Computed values

With PET-OMat-S (machine-learned potential), we obtain for S2SeTe3Zn6 (P31m, No. 157) (biaxially strained by +0.8% in the (0001) plane) an average volume per atom of 25.7 Å^3/atom.
Calculations on O6ScSn2Ta (Pmm2, No. 25) with PBEsol yield an average volume per atom of 13.6 Å^3/atom.